Formula	System	Method	Remark	log10 of the net turnover frequency in s⁻¹ at 150 °C, neglecting competing reactions	log10 of the net turnover frequency in s⁻¹ at 250 °C, neglecting competing reactions	log10 of the net turnover frequency in s⁻¹ at 350 °C, neglecting competing reactions
OH-terminated amorphous SiO$_2$ (4.1 OH nm⁻²)	reaction O-H* + Ru(dmbd)(CO)3 → O-Ru(CO)3(dmbd·H)* (Ru(dmbd)(CO)3 = tricarbonyl(2,3-dimethylbutadiene)ruthenium) at a full inhibitor layer of (dimethylamino)trimethylsilane (bound by SiMe3(NMe2) + H* → SiC3H9* + C2H7N; 2.8 per nm²), surface cell area 1.45 nm², p = 10 Pa	transition-state theory on ωB97M-V//r2SCAN+rVV10	not checked against measurements; a higher saddle may lie on the way; one patch of a glass that a learned potential made; the slab has a lower form; with estimated vibrations	-39.6	-32.7	-28.2